Computed values

KNaBaSn (#216)
functional: GGA-PBEsol
elastic tensor component C44: 12.11 GPa
Poisson's ratio νH in the Hill approximation: 0.266
longitudinal sound velocity vl (polycrystalline): 2.940 km s⁻¹
S-wave velocity of the polycrystalline material: 1.660 km s⁻¹
ΘD (elastic): 169.0 K

Al₃AsSb₂ (#156), ε_biax = -2.4% in the (0001) plane
functional: DFT-LDA
computed smallest direct gap: 0.567 eV

Zr₂N (#141), ε_biax = +3% in the (001) plane
functional: GGA-PBEsol
lowest q = 0 optical phonon frequency ν_opt (minus sign if imaginary): 163.2 cm⁻¹

ZrCuAl (#194)
functional: r2SCAN meta-GGA
cell volume per atom: 16.8 A^3/atom

InAl2P3 (Imm2), +2.4% biaxial strain in the (001) plane
functional: GGA-PBEsol
strain-induced change in total energy: 8.386 meV/atom
half-trace of the in-plane stress tensor (compression negative): 2.527 GPa

silver metaborate (#15)
functional: MGGAC
CBM effective mass: 0.69 m_0

cubic antiperovskite Ba₃SnO
functional: GGA-PBEsol
formation energy from the elements: -1.51 eV atom⁻¹

BaCa₂Bi₂ (#164)
functional: HSE06 hybrid DFT
computed band gap Eg: 1.65 eV

BaMgAuAg (#160)
functional: GGA-PBEsol
ΘD (elastic): 184.1 K

NbCu₃ (#123)
functional: GGA-PBEsol
cell volume per atom: 12.9 A^3/atom

La₂TaNb₃Ru₄ (#21)
functional: GGA-PBEsol
remark: without LO-TO splitting
top zone-centre optical mode: 258 cm⁻¹

BaCuGaSi₂ (#119)
functional: GGA-PBEsol
D(E) averaged from about 0.2 eV below to about 0.2 eV above EF: 0.212 states/eV per atom
Hill-averaged shear modulus GH: 45.38 GPa
aggregate Young's modulus Y (VRH): 113.7 GPa
elastic tensor component C11: 127.0 GPa
elastic tensor component C12: 47.39 GPa
elastic tensor component C13: 51.77 GPa

La2GeCN4F2 (C2/m)
functional: SCAN
computed band gap Eg: 2.52 eV

ZrCo₂Sn (#139)
functional: DFT-LDA
computed band gap Eg: 0.00 eV

Hf2PbC (P63/mmc), +1.5% biaxial strain in the (0001) plane, other dimensions held
functional: PET-MAD-S 1.6 (machine-learned potential)
remark: without LO-TO splitting
top zone-centre optical mode: 549 cm⁻¹

WMo₂Se₂Te₄ (#187)
functional: DFT-LDA
computed band gap Eg: 0.54 eV

KSr₂O₆I (#148), ε_biax = +0.75% in the (112̄0) plane
functional: SevenNet-l3i5 (machine-learned potential)
cell volume per atom: 16.4 A^3/atom

Ba₃Sr₃S₂Se₄ (#5)
functional: GGA-PBEsol
ε(0): 13.1

WPt₄Pd (#47)
functional: HSE06 hybrid DFT
computed band gap Eg: 0.00 eV

Ta₂NbRe (#225)
functional: rMS-RPBEl
D(E) averaged from about 0.2 eV below to about 0.2 eV above EF: 0.729 states/eV per atom
average vF: 6.464 10⁵ m/s

Pd2SO (Fmmm)
functional: r2SCAN meta-GGA
bulk modulus B: 134 GPa

MoNi₃Al₂ (#123)
functional: PET-OMat-S (machine-learned potential)
lowest q = 0 optical phonon frequency ν_opt (minus sign if imaginary): 124.3 cm⁻¹

MgZnCdO₃ (#1)
functional: GGA-PBEsol
formation energy from the elements: -1.70 eV atom⁻¹

CsKWO2F4 (Cm), +1.5% biaxial strain in the (001) plane
functional: r2SCAN meta-GGA
remark: without LO-TO splitting
top zone-centre optical mode: 883 cm⁻¹

Al₃GaSb₂Bi₂ (#42), uniaxially strained by -3% along [010], zero transverse strain
functional: HSE06 hybrid DFT
computed band gap Eg: 0.75 eV

ScAu₄Sn (#191), with the lattice vectors of YAu₄Sn
functional: GGA-PBEsol
computed band gap Eg: 0.00 eV

Mg₃Ni₅PdSb₃ (#44)
functional: GGA-PBEsol
D(E) averaged from about 0.4 eV below to about 0.4 eV above EF: 0.444 states/eV per atom
Hill-averaged shear modulus GH: 39.92 GPa
aggregate Young's modulus Y (VRH): 107.9 GPa
maximum zone-centre phonon frequency ω_max of the modelled cell: 293.3 cm⁻¹
mixing enthalpy with respect to Fm3̄m MgPd₂Sb and Fm3̄m MgNi₂Sb: 13.19 meV/atom
Poisson's ratio νH in the Hill approximation: 0.352

Sr2N2F (C2/c)
functional: PET-MAD-S 1.6 (machine-learned potential)
formation energy from the elements: -1.70 eV atom⁻¹

TlVF6 (R-3m)
functional: HSE06 hybrid DFT
cell volume per atom: 16.9 A^3/atom

TiMo₂Ru (#139)
functional: GGA-PBEsol
formation energy from the elements: -0.23 eV atom⁻¹

CsRbCa2Sb2 (P4mm)
functional: PET-OMat-S (machine-learned potential)
remark: without LO-TO splitting
top zone-centre optical mode: 185 cm⁻¹

CsRb₅Au₂Br₄ (#12), ε_biax = -0.5% in the (001) plane
functional: GW (G0W0 from r²SCAN)
computed smallest direct gap: 5.514 eV